First-principles data

Hf2O8SnZr in Pm / LAK (remark: doubtful: it includes the strain energy of another functional's geometry) / excess enthalpy over a mechanical mixture of P21/m HfZrO4 and P21/m HfSnO4: 7.451 meV/atom